Computed values

compound, space group, case, theory, remark, result
Na₃BrI₂, #164, +2% biaxial strain in the (0001) plane, PBE, -, total (electronic + ionic) dielectric constant 8.5
L21 Ru₂MnSn, -, -, PBEsol, not the ground state, "near-Fermi-level density of states (DOS, window half-width ≈ 0.2 eV) 0.750 states/eV per atom; mean Fermi velocity ⟨vF⟩ 2.760 10⁵ m/s; spin polarization near the Fermi level 90.19 %; polycrystalline shear modulus in the Voigt-Reuss-Hill approximation 98.31 GPa; modulus of elasticity (Hill average) 257.2 GPa; C11 311.6 GPa"